RPBE on r2SCAN+rVV10 geometries run on a shorted capacitor of wurtzite Al0.67Sc0.33N (0001) between Mo(110) electrodes, 8 cation planes thick, ordered alloy with zigzag chains of the rarer cation, bcc Mo strained to fit the film, abrupt single-domain model, with 1/3 N removed and 1/3 O added for each outermost cation at its top interface, polarized away from the top interface (remark: not checked against measurements; includes any change in the interface's reconstruction) finished: interface N replacement energy vs. the stoichiometric interface and N2 and O2 at 0 K (uncorrected) = -2.64 eV per N replaced